First-principles data

According to hybrid DFT (HSE06), the lead beryllium zinc sulfide PbBeZn2S4 (P3m1, No. 156) (cell parameters taken from PbBeZn2Se4) has a CBM effective mass of 1.07 m_0.

At the GLLB-SC level, fcc Ar (Fm-3m) (-0.8% biaxial strain in the (111) plane) shows a CBM effective mass of 0.64 m_0. Experimentally, unstrained Ar (solid, Fm-3m) has an electron mass of 0.5 m_e (from Wannier series of Xe impurity, impurity exciton spectra).

According to DFT (LDA), Zn2Sn2GeO8 (C2/m, No. 12) has a CBM effective mass of 0.23 m_0.

At the TPSS level, BaSr2CaS4 (Cmmm) (-2% biaxial strain in the (001) plane) (remark: doubtful) shows a CBM effective mass of 0.42 m_0.